C on Al's site in InAl3P4 (P-43m) (an ordered alloy) was studied in DFT (r2SCAN), where its distance from the C atom to its nearest neighbour, P (charge +1) equals 1.98 Å, its displacement of the C atom from the lattice site (charge +1) equals 0.02 Å, its distance from the C atom to its nearest neighbour, P (charge 0) equals 1.87 Å, its displacement of the C atom from the lattice site (charge 0) equals 0.54 Å, its distance from the C atom to its nearest neighbour, P (charge -1) equals 1.84 Å and its displacement of the C atom from the lattice site (charge -1) equals 0.87 Å.